a photovoltaic cell's simulation (drift-diffusion, with HSE06's gap and AMSET on r2SCAN's bands) run on monoclinic Tl₄GeS₄ (Cc) finished: open-circuit photovoltage under laser excitation at 405 nm = 1.78 V